Calculated properties

CCoTS in I-42m; PBE+U; highest phonon at Γ with LO-TO splitting 327 cm⁻¹